Computed values

When a Si interstitial (Si_i) in luzonite-type Ga3AlAs4 (chemically ordered alloy) is calculated with HSE06 hybrid DFT (remark: the guest may have taken a host atom's site), the minimum Si–As interatomic distance in charge state +4 is 2.36 Å. When a Si-on-Al substitution (Si_Al) in cubic Al8SbAs7 in F-43m (ordered alloy, 16e, local environment 3As+1Sb, average bond 2.49 Å) is calculated with HSE06 hybrid DFT, the minimum Si–As interatomic distance in charge state +1 is 2.39 Å and the Δr(Si) from the lattice site, q = +1 is 0.02 Å.